* AlPS2Se2 (P1, #1): DFT (PBEsol) bulk modulus 23 GPa